When Hf4Te5S in C2/m is calculated with r²SCAN+rVV10, the average net Bader charge per Hf atom is 1.66 e, the average net Bader charge per Te atom is -0.94 e and the average net Bader charge per S atom is -1.96 e.
When V3BaCs2F12 in C2/m is calculated with HSE06, the calculated band-gap energy is 0.00 eV.